| Formula | Symmetry | Case | Theory | Remark | Principal ⁷⁵As hyperfine value (smallest in size) [MHz] | Principal ⁷⁵As hyperfine value (middle in size) [MHz] | Principal ⁷⁵As hyperfine value (largest in size) [MHz] |
|---|---|---|---|---|---|---|---|
| zinc-blende GaAs | F-43m | vanadium (V, which isn't a vacancy) on Ga's site, charge 0, spin 1, about Td symmetry, nucleus: As with 3 Ga at 2.45 to 2.46 Å and 1 V at 2.47 Å, 2.47 Å from the atom with the most spin, mean of 4 alike | DFT-HSE06 | the isotropic part lacks core polarization; in a test radical the isotropic part was over 25% off the all-electron value | -44.9 | -44.9 | -70.4 |